DFT results

rSCAN gives the Va_Ta× defect in β-Ta2N (27-atom cell, N-rich) (remark: doubtful: it includes the strain energy of another functional's geometry) an energy of formation of 1.08 eV.
PET-OMat-S (machine-learned potential) gives the Ni_Cr defect (next to 4 Cr and 4 Si) in cubic Cr3Si (Fm-3m) (1 in 24) a ΔE_sub of -0.37 eV.
rev-vdW-DF2 gives the I_Se defect (site 1 of 3) in monoclinic PtHfSe3Te (Pm) (8.33% I) a density of states within about 0.4 eV of the Fermi energy of 0.339 states/eV per atom.
DFT (PBE) gives a neutral O vacancy (site 3 of 4) in HfZrO4 (Pc) (24-atom cell) an average outward movement of the atoms coordinating the defect site of -0.004 Å and a maximum change in position of a host atom of 0.092 Å.
DFT-LDA gives a neutral Re-on-Ta antisite in TaRe (Cmmm) (32-atom cell, Re-rich) an energy of formation of 0.33 eV.
Measurements on MgO (Fm-3m) find an ionisation energy of 6.7 eV (MIES). HSE03 predicts that the cubic MgO(001) surface (Fm-3m) (6.3 Å film) has an E_vac − E_VBM of 6.16 eV.
PW91 predicts that RbKCu2O4 (Amm2) (remark: doubtful) has a harmonic mean of the directional hole effective masses of 2.455 m_e.
rSCAN predicts that the Mn_Cu defect (site 2 of 4) in tetragonal Cu7Ag2Au3 (P-4m2) (14.3% Mn) has a density of states within about 0.4 eV of the Fermi energy of 0.301 states/eV per atom, a spin polarisation in the vicinity of the Fermi level of -18.02 %, a net magnetic moment of the simulation cell (spin only) of 4.463 Bohr magnetons and a largest single-site spin moment (m_max) of 4.062 Bohr magnetons.
When ZnO (wurtzite, P63mc) is measured, the electron affinity is 4.35 eV. DFT (PBE) gives the BCT-ZnO(100) surface (8.4 Å film) an E_vac − E_CBM of 4.52 eV.
r2SCAN+rVV10 predicts that cubic ordered Si0.625Ge0.375 (P-43m) has a B_0 of 91 GPa.
DFT (r2SCAN) gives tetragonal BaH2GeO4 (I-42d) a m_e* of 0.43 m_e.
DFT (PBE) predicts that the cubic CoMnBe2(110) surface (Fm-3m) (7.4 Å film) has a magnetic moment per atom of 0.84 μB/atom.
DFT (PBE) predicts that NaW7 (P-4m2) has a formation energy of 0.63 eV atom⁻¹.
DFT (PBEsol) gives the trigonal Al2InAs3(11-20) surface (P3m1) (6.2 Å film) a computed E_g of 0.33 eV.
DFT-LDA gives the (010) surface of Cd2SnO4 (Pbam) (5.0 Å film) an E_vac − E_VBM of 5.95 eV.
DFT (PBEsol) gives the trigonal ordered Ta0.5Nb1.5Mo(11-20) surface (P-3m1) (6.8 Å film) a mean nearest-neighbor separation of 2.733 Å, a z_max − z_min of the slab's atomic positions of 4.605 Å and a min. internuclear distance of 2.692 Å.
PBE+D3(BJ) predicts that the (11-20) surface of InAlPAs (R3m) (8.1 Å film) (remark: doubtful: it includes the strain energy of another functional's geometry) has an E_surf of 0.87 J m-2.
DFT (PBE) gives monoclinic ordered Mg0.5Zn0.125Hg0.375Se0.25Te0.75 (Cm) a Hg–neighbour distance averaged over the 4 closest atoms of 2.837 Å and a Zn–neighbour distance averaged over the 4 closest atoms of 2.657 Å.
DFT (PBE) predicts that the Va_Al× defect in orthorhombic BAlPSb (Pmm2) (32-atom cell) has an average outward movement of the atoms coordinating the defect site of -0.187 Å and a maximum change in position of a host atom of 0.323 Å.
rev-vdW-DF2 gives a sheet of ReAg2Cl6 (R-3) (2 layers) an E_vac − E_VBM of 6.34 eV.
MACE-MPA-0 (machine-learned potential) predicts that orthorhombic Ir3RuO8 (Cmmm) has a formation energy of -1.00 eV atom⁻¹.
DFT (PBEsol) predicts that Ag2AlGaTe4 (I-4) has a m_e* of 0.07 m_e.
DFT (PBE) predicts that the Cu_Al× defect (next to 5 Al, 3 Cu, 2 Mo and 2 Ta) in monoclinic Al6Cu2Mo2Ta (Cm) (33-atom cell) has a density of states within about 0.4 eV of the Fermi energy of 0.506 states/eV per atom.
DFT (PBE) gives the rock-salt SrO(001) surface (Fm-3m) (10.4 Å film) an E_surf of 0.50 J m-2.